First-principles data

formula	space group	system	functional	remark	surface energy per unit area [J m⁻²]
Cu3GeS4	P-43m	(221) surface	r²SCAN+rVV10	-	0.77
Au6Ag9KRb2	P6/mmm, hexagonal	(10-10) surface	DFT (r2SCAN)	-	0.68
Fe2CsAs2	I4/mmm, tetragonal	(001) surface	DFT (r2SCAN)	may be polar	0.74
WGe2	I4/mmm	(103) surface	DFT (r2SCAN)	-	1.77
MgNaBrCl2	Pnma, orthorhombic	(010) surface, alternative slab cut	DFT (r2SCAN)	-	0.33
PrRb2SbSe4	P21/m, monoclinic	(31-1) surface	r²SCAN+rVV10	perhaps lowered by a distortion	0.42
AlNaKCsH2F4	I-4m2, tetragonal	(112) surface	r²SCAN+rVV10	-	0.50
Sc5GeSe5	C2/m, monoclinic	(001) surface	DFT (r2SCAN)	-	0.72
Pb2Se11	P21212, orthorhombic	(100) surface	r²SCAN+rVV10	-	0.18
Bi2Pd2TiCa	I-42d, tetragonal	(001) surface	DFT (r2SCAN)	-	0.94
MgAg2Te2	R-3m, rhombohedral	(11-20) surface	r²SCAN+rVV10	-	0.52
ZrSe2	R-3m	(0001) surface	r²SCAN+D4	-	0.10
ZnB2O4	I-4, tetragonal	(211) surface	DFT (r2SCAN)	-	1.20
Al5Ba2RbSi3O16	P1, triclinic	(11-1) surface	DFT (r2SCAN)	may be polar	1.28
MgBe3GeN4	P3m1	(10-12) surface	DFT (r2SCAN)	may be polar	1.44
CsLiMoO4	F-43m	(110) surface	DFT (r2SCAN)	-	0.32
Zr2Si3	I-4m2	(114) surface	DFT (r2SCAN)	-	1.69
FeSe2	Pa-3	(110) surface, no spin	DFT (LDA)	-	1.51
Co2MgO4	Pnma, orthorhombic	(100) surface, non-spin-polarized	DFT (r2SCAN)	-	1.69
In3Br4	Pm-3m	(310) surface	r²SCAN+rVV10	-	0.05
IrRuLa2O7	Imma, orthorhombic	(031) surface	DFT (r2SCAN)	-	1.08
Ti3Bi3O11	Pn-3, cubic	(111) surface	DFT (r2SCAN)	-	0.85
AgCuHgGeTe4	I-4	(103) surface	DFT (r2SCAN)	-	0.33
MoHg2O4	P21/c, monoclinic	(102) surface	DFT (r2SCAN)	perhaps lowered by a distortion	0.22
Bi3BaO4SeI	Pmn21, orthorhombic	(120) surface	DFT (r2SCAN)	perhaps lowered by a distortion	0.35
AlInZn3O6	R3m, rhombohedral	(01-12) surface	DFT (r2SCAN)	may be polar	1.52
GaAg2BTe4	I-4, tetragonal	(103) surface	DFT (r2SCAN)	-	0.39
AlSb	Pa-3, cubic	(210) surface	r²SCAN+rVV10	-	0.72
NiTiSb2	P-3m1, trigonal	(11-22) surface, non-spin-polarized	DFT-PBEsol	-	1.23
Sn4O7F	Imm2	(013) surface	DFT (r2SCAN)	-	0.69
Nd3ON2	Immm, orthorhombic	(130) surface	DFT (r2SCAN)	-	1.00
NbBa2TlO6	I4/m, tetragonal	(100) surface	DFT (r2SCAN)	-	0.99